DFT results

[PET-OMat-S (machine-learned potential)] SnCsTe₂S (space group P1, No. 1) (remark: doubtful: the cell and its end members may not have kept one structure): CsSnS₃–CsSnTe₃ mixing energy (P1̄ endmembers as reference) = 11.07 meV atom⁻¹